At the PBEsol level, a Ti substitutional on Hf (6-fold site) in tetragonal Hf<sub>5</sub>Si<sub>4</sub> (hafnium silicide) [P4<sub>1</sub>2<sub>1</sub>2, No. 92] (1 out of 20) shows a N(E) within ~0.4 eV of E<sub>F</sub> of 0.508 states/eV per atom.

At the rev-vdW-DF2 level, a neutral vacant Ge site (site 2 of 3) in monoclinic BaGe<sub>6</sub> (barium germanide) [P2<sub>1</sub>/m, No. 11] (28-atom supercell) shows a N(E) within ~0.4 eV of E<sub>F</sub> of 0.280 states/eV per atom.

At the r²SCAN-L level, rhombohedral ordered Zr<sub>0.25</sub>Ti<sub>0.75</sub>Se<sub>2</sub> [R-3m, No. 166] shows a N(E) within ~0.4 eV of E<sub>F</sub> of 0.261 states/eV per atom.

According to PBEsol, an Al substitutional on Ga in triclinic intermetallic Ca<sub>3</sub>Ag<sub>3</sub>Ga [P-1, No. 2] (1 out of 4) has a N(E) within ~0.4 eV of E<sub>F</sub> of 0.585 states/eV per atom.

At the HSE06 level, a Pb substitutional on Al (14-fold site) in monoclinic intermetallic CaCu<sub>4</sub>Al<sub>8</sub> [C2/m, No. 12] (1 out of 16) shows a N(E) within ~0.4 eV of E<sub>F</sub> of 0.213 states/eV per atom.

According to r²SCAN, tetragonal K<sub>2</sub>TiNbO<sub>6</sub> (potassium titanium niobium oxide) [P4mm, No. 99] (remark: doubtful) has a N(E) within ~0.4 eV of E<sub>F</sub> of 0.339 states/eV per atom.

At the r²SCAN level, an As substitutional on Sb in trigonal Pt<sub>2</sub>SbSe<sub>3</sub> [P-3, No. 147] (1 out of 6) shows a N(E) within ~0.4 eV of E<sub>F</sub> of 0.365 states/eV per atom.

According to r²SCAN+D3(BJ), B substituting for C (site 3 of 4) in ZrTi5C6 [P4/mmm] (1 in 24) has a N(E) within ~0.4 eV of E<sub>F</sub> of 0.149 states/eV per atom.

At the HISS level, a Sn substitutional on Si (site 6 of 7) in triclinic Si<sub>7</sub>C<sub>3</sub>Ge<sub>4</sub> [P1, No. 1] (1 out of 14) shows a N(E) within ~0.4 eV of E<sub>F</sub> of 0.019 states/eV per atom.

According to HSEsol, a neutral Sc-on-Mg antisite in tetragonal intermetallic Mg<sub>2</sub>Y<sub>3</sub>Sc [P4/mmm, No. 123] (54-atom supercell) has a N(E) within ~0.4 eV of E<sub>F</sub> of 0.976 states/eV per atom.

According to rSCAN, orthorhombic CSn<sub>2</sub>Pb [Pmn2<sub>1</sub>, No. 31] has a N(E) within ~0.4 eV of E<sub>F</sub> of 0.383 states/eV per atom.

At the PBEsol level, rhombohedral Zr<sub>3</sub>N (zirconium nitride) [R-3c, No. 167] shows a N(E) within ~0.4 eV of E<sub>F</sub> of 0.790 states/eV per atom.

At the r²SCAN-L level, Mg4Pt2PdIn [C2/m] shows a N(E) within ~0.4 eV of E<sub>F</sub> of 0.290 states/eV per atom.

According to TM, pyrite-type IrO<sub>2</sub> has a N(E) within ~0.4 eV of E<sub>F</sub> of 0.621 states/eV per atom.

According to TM, La2ZnCdSi2 [C2] has a N(E) within ~0.4 eV of E<sub>F</sub> of 0.638 states/eV per atom.

According to HSE06, a neutral Pt-on-Ta antisite in rhombohedral intermetallic Ta<sub>2</sub>PtAl<sub>3</sub> [R-3m, No. 166] (24-atom supercell) has a N(E) within ~0.4 eV of E<sub>F</sub> of 0.321 states/eV per atom.

At the r²SCAN level, trigonal ordered Ta<sub>0.2</sub>Nb<sub>1.8</sub>C [P3m1, No. 156] shows a N(E) within ~0.4 eV of E<sub>F</sub> of 0.383 states/eV per atom.

According to r²SCAN+SOC, a neutral Rh vacancy (site 2 of 3) in La2HfRh4Ge3 [P-4m2] (30-atom cell) has a N(E) within ~0.4 eV of E<sub>F</sub> of 0.590 states/eV per atom.

According to EV93, a neutral Rh-on-Mg antisite (site 2 of 2) in tetragonal Mg<sub>2</sub>FeRh<sub>4</sub>Ge (magnesium iron rhodium germanide) [P4/mmm, No. 123] (32-atom supercell) has a N(E) within ~0.4 eV of E<sub>F</sub> of 0.447 states/eV per atom, a spin polarisation near the Fermi level of -17.31 %, a net spin magnetisation per cell of 19.72 Bohr magnetons and a largest local magnetic moment (spin contribution) of 3.332 Bohr magnetons.

According to LDA, an Au substitutional on Ni (site 3 of 3) in hexagonal intermetallic NbNi<sub>7</sub> [P-6m2, No. 187] (1 out of 21) has a N(E) within ~0.4 eV of E<sub>F</sub> of 1.321 states/eV per atom.

According to r²SCAN, a neutral O interstitial in Sr2Au2Al [Fdd2] (30-atom cell) has a N(E) within ~0.4 eV of E<sub>F</sub> of 0.482 states/eV per atom.

At the r²SCAN+SOC level, a neutral Sr vacancy in SrCaZn2Si2 [P-3m1] (24-atom cell) shows a N(E) within ~0.4 eV of E<sub>F</sub> of 0.388 states/eV per atom.

At the r²SCAN+D3(BJ) level, a neutral vacant S site (site 4 of 4) in orthorhombic W<sub>2</sub>MoVS<sub>8</sub> (tungsten molybdenum vanadium sulfide) [Imm2, No. 44] (24-atom supercell) shows a N(E) within ~0.4 eV of E<sub>F</sub> of 0.220 states/eV per atom, a spin polarisation near the Fermi level of -9.60 %, a net spin magnetisation per cell of 1.306 Bohr magnetons and a largest local magnetic moment (spin contribution) of 0.773 Bohr magnetons.

At the HSEsol level, a Pd substitutional on Co in tetragonal intermetallic LaCoIn<sub>5</sub> [P4/mmm, No. 123] (1 out of 4) shows a N(E) within ~0.4 eV of E<sub>F</sub> of 0.365 states/eV per atom.

At the HSE12s level, a neutral Pd-on-Cu antisite (site 6 of 7) in Pd3Cu13 [Amm2] (32-atom cell) shows a N(E) within ~0.4 eV of E<sub>F</sub> of 0.223 states/eV per atom.

According to SG4, hexagonal intermetallic TiCu<sub>3</sub>Al<sub>2</sub> [P6<sub>3</sub>/mmc, No. 194] has a N(E) within ~0.4 eV of E<sub>F</sub> of 0.467 states/eV per atom.

At the HISS level, a Cd substitutional on Zn in tetragonal intermetallic Y<sub>3</sub>Zn [P4/mmm, No. 123] (1 out of 8) shows a N(E) within ~0.4 eV of E<sub>F</sub> of 0.924 states/eV per atom.

At the vdW-DF2 level, a neutral Mo-on-W antisite in trigonal WMoC (tungsten molybdenum carbide) [P-3m1, No. 164] (24-atom supercell) shows a N(E) within ~0.4 eV of E<sub>F</sub> of 0.576 states/eV per atom.

At the HSE03 level, an Al substitutional on Si in B20 NiSi [P2<sub>1</sub>3, No. 198] (1 out of 16) (remark: doubtful: the average over energy may be far from the value at the Fermi level itself, and can even change the other way) shows a N(E) within ~0.4 eV of E<sub>F</sub> of 0.250 states/eV per atom.

At the r²SCAN+SOC level, LaPt2Zn4 [P42/mnm] shows a N(E) within ~0.4 eV of E<sub>F</sub> of 0.375 states/eV per atom.

At the SG4 level, a neutral W vacancy (site 2 of 3) in Ti3W3Al2C4 [P3m1] (48-atom cell) shows a N(E) within ~0.4 eV of E<sub>F</sub> of 0.416 states/eV per atom.

According to WC, Ca2Pd3Si [R-3m] has a N(E) within ~0.4 eV of E<sub>F</sub> of 0.371 states/eV per atom.